{"formula": "CsCl-type CaPd", "sg": "Pm-3m", "case": "(110) surface, 12.3 Å film", "xc": "r²SCAN-L", "remark": "doubtful", "N(E) within ~0.2 eV of EF [states/eV per atom]": 0.361}
{"formula": "TiAuAl", "sg": "I4mm", "case": "(110) surface, 6.2 Å film", "xc": "MGGAC", "N(E) within ~0.2 eV of EF [states/eV per atom]": 0.829}
{"formula": "dimolybdenum carbide (Mo2C)", "case": "(11-20) thin film, about 10 Å thick, with W for the outermost Mo", "xc": "vdW-DF3-opt2", "N(E) within ~0.2 eV of EF [states/eV per atom]": 0.779}
{"formula": "Ta2SnSe4 (tantalum tin selenide)", "sg": "Imm2, no. 44", "xc": "r²SCAN+SOC", "N(E) within ~0.2 eV of EF [states/eV per atom]": 0.366}
{"formula": "RuBiAs (ruthenium bismuth arsenide)", "sg": "P2_1/c, no. 14", "case": "(001) slab, 9.0 Å film", "xc": "HSE", "N(E) within ~0.2 eV of EF [states/eV per atom]": 0.512}
{"formula": "Ag-Cu-Ga compound AgCuGa4", "sg": "P4/mmm, no. 123", "case": "(101) slab, 10.2 Å film", "xc": "GGA-PBEsol", "N(E) within ~0.2 eV of EF [states/eV per atom]": 0.349}
{"formula": "Ag-Cu-Al compound AgCuAl", "sg": "I4mm, no. 107", "case": "(100) slab, 6.3 Å film", "xc": "GGA-PBEsol", "N(E) within ~0.2 eV of EF [states/eV per atom]": 0.400}
{"formula": "ScNiCu", "sg": "Cmcm", "case": "(100) surface, 3.9 Å film", "xc": "GGA-PBEsol", "N(E) within ~0.2 eV of EF [states/eV per atom]": 0.689}
{"formula": "AgSn4Se5", "sg": "I4/m", "case": "(100) surface, 9.2 Å film", "xc": "HSE", "N(E) within ~0.2 eV of EF [states/eV per atom]": 0.266}
{"formula": "Sr-Ca-Ag compound SrCaAg", "sg": "I4mm, no. 107", "case": "(100) slab, 9.5 Å film", "xc": "EV93", "N(E) within ~0.2 eV of EF [states/eV per atom]": 0.851}
{"formula": "Y-Ir-Ni-Al compound Y3Ir2NiAl3", "sg": "P-62m, no. 189", "case": "(10-10) slab, 12.0 Å film", "xc": "r²SCAN", "N(E) within ~0.2 eV of EF [states/eV per atom]": 0.744}
{"formula": "YCoSb2", "sg": "P4/nmm", "xc": "GGA-PBEsol", "N(E) within ~0.2 eV of EF [states/eV per atom]": 0.550, "spin polarization near EF [%]": 15.99, "G_VRH [GPa]": 44.64, "Young's modulus (Voigt–Reuss–Hill average) [GPa]": 113.7, "elastic tensor component C11 [GPa]": 146.0, "elastic tensor component C12 [GPa]": 69.57}
{"formula": "FeAuZn", "sg": "P4/nmm", "case": "(101) surface, 11.3 Å film", "xc": "GGA-PBEsol", "N(E) within ~0.2 eV of EF [states/eV per atom]": 0.522, "largest local magnetic moment (spin contribution) [μB]": 2.794}
{"formula": "Ca6AuAg", "sg": "I4/mmm", "case": "(100) surface, 13.0 Å film", "xc": "optB88-vdW", "N(E) within ~0.2 eV of EF [states/eV per atom]": 0.945}
{"formula": "Y3Ru2Ni", "sg": "P4/mmm", "case": "(101) surface, 9.6 Å film", "xc": "HSE", "N(E) within ~0.2 eV of EF [states/eV per atom]": 0.432}
{"formula": "Ir3Co", "sg": "Imm2", "case": "(100) surface, 6.7 Å film", "xc": "HSE", "N(E) within ~0.2 eV of EF [states/eV per atom]": 0.451, "spin polarization near EF [%]": -13.25, "largest local magnetic moment (spin contribution) [μB]": 2.478}
{"formula": "YFeIrSi2 (yttrium iron iridium silicide)", "sg": "I-4m2, no. 119", "xc": "GGA-PBEsol", "N(E) within ~0.2 eV of EF [states/eV per atom]": 0.465, "G_VRH [GPa]": 100.2, "Young's modulus (Voigt–Reuss–Hill average) [GPa]": 251.8, "elastic tensor component C11 [GPa]": 294.7, "elastic tensor component C12 [GPa]": 119.0, "elastic tensor component C13 [GPa]": 111.0}
{"formula": "InSn2Sb (indium tin antimonide)", "sg": "I-42d, no. 122", "case": "(110) slab, 7.0 Å film", "xc": "mBEEF", "N(E) within ~0.2 eV of EF [states/eV per atom]": 0.221}
{"formula": "In2GaTe3 (indium gallium telluride)", "sg": "I4/mmm, no. 139", "xc": "r²SCAN", "N(E) within ~0.2 eV of EF [states/eV per atom]": 0.430}
{"formula": "ScAl2Si (scandium aluminum silicide)", "sg": "I-4m2, no. 119", "case": "(100) slab, 5.8 Å film", "xc": "r²SCAN", "N(E) within ~0.2 eV of EF [states/eV per atom]": 0.607}
{"formula": "TiPd2Zn3", "sg": "P4mm", "case": "(110) surface, 6.7 Å film", "xc": "DFT-LDA", "N(E) within ~0.2 eV of EF [states/eV per atom]": 0.663, "largest local magnetic moment (spin contribution) [μB]": 0.002}
{"formula": "La-Ni-Cu-Al compound LaNiCuAl2", "sg": "P4/nmm, no. 129", "case": "(100) slab, 10.6 Å film", "xc": "GGA-PBEsol", "N(E) within ~0.2 eV of EF [states/eV per atom]": 0.814}
{"formula": "YHfN2 (yttrium hafnium nitride)", "sg": "R-3m, no. 166", "case": "(11-20) slab, 4.9 Å film", "xc": "HSE", "N(E) within ~0.2 eV of EF [states/eV per atom]": 0.417}
{"formula": "ScPt2Si (scandium platinum silicide)", "sg": "Cmcm, no. 63", "case": "(010) slab, 4.9 Å film", "xc": "vdW-DF-cx", "N(E) within ~0.2 eV of EF [states/eV per atom]": 0.510}